DFT results

We ran RPBE//rev-vdW-DF2 on the reaction Ru(PhEt)(chd)* → Ru(cyclo[CH2CHCHCHCHCH])(PhEt)* + H* on Ru(0001) precovered with 7.5 NH per nm² (1.59 nm² cell, PhEt: ethylbenzene, chd: 1,3-cyclohexadiene) (remark: the reactant is unbound in this method, so this means little) and found that its activation barrier from the adsorbed reactant is 1.41 eV.